Simulation summary

With RPBE//r2SCAN+rVV10, we obtain for the etch step (*O)Si(CH3)3 + HF(g) + HF(g) → (*O)SiF(CH3)2 + CH4(g) + HF(g) (HF replacing CH3, with a second HF as the proton's relay) on α-cristobalite SiO2(101) with 2.4 OSiMe3 and 2.4 OH per nm² (1.63 nm² cell) (remark: not checked against measurements) a total binding energy of the two co-adsorbed molecules before reaction (negative if bound) of -0.53 eV, a reaction energy at infinite separation of both reactants and products of -1.89 eV, a reaction energy from the separated reactants to the separated products, at the best site found of -2.22 eV and an E(adsorbed products) − E(separated reactants) of -1.69 eV.
Calculations on Sr on Hf's site in monoclinic HfO2 (space group P21/c) (charge -1, spin 1/2, about C1 symmetry, nucleus: Hf with 7 O at 1.97 to 2.30 Å, 2.09 Å from the atom with the most spin) with HSE06 (remark: this charge is never the stable one; the isotropic part lacks core polarization) yield an isotropic hyperfine coupling constant of ¹⁷⁷Hf of -22.9 MHz and an axial part (A∥ − A<sub>iso</sub>)/2 of the ¹⁷⁷Hf hyperfine tensor of -1.07 MHz.